Q: What does transition-state theory on optB88-vdW//r²SCAN+rVV10 give for the reaction MeSO3H → O3SMe* + H* (by O-H scission; MeSO3H = methanesulfonic acid) on bare W(110) surface (lateral cell area 1.13 nm², under 10 Pa of gas) (remark: r2SCAN+rVV10 missed its lab check on sticking probabilities; a lower, reacted state exists; an upper limit; no saddle was found)?
A: The log10 of the net rate per site in s⁻¹ at 150 °C, ignoring competing reactions is 4.4, the log10 of the net rate per site in s⁻¹ at 250 °C, ignoring competing reactions is 4.4, the log10 of the net rate per site in s⁻¹ at 350 °C, ignoring competing reactions is 4.3 and the log10 of the net rate per site in s⁻¹ at 450 °C, ignoring competing reactions is 4.3.

Q: What does transition-state theory on rev-vdW-DF2//r²SCAN+rVV10 give for the reaction O-H* + WCl5 → O-WCl4* + HCl at a full inhibitor layer of (dimethylamino)trimethylsilane (bound by SiMe3(NMe2) + H* → SiC3H9* + C2H7N; 2.8 per nm²) on a-SiO<sub>2</sub> with a surface OH coverage of 4.1 per nm² (lateral cell area 1.45 nm², under 10 Pa of gas) (remark: not checked against measurements; one patch of a glass that a learned potential made; the slab has a lower form; with estimated vibrations)?
A: The log10 of the net rate per site in s⁻¹ at 250 °C, ignoring competing reactions is -18.4, the log10 of the net rate per site in s⁻¹ at 400 °C, ignoring competing reactions is -14.4 and the log10 of the net rate per site in s⁻¹ at 550 °C, ignoring competing reactions is -11.8.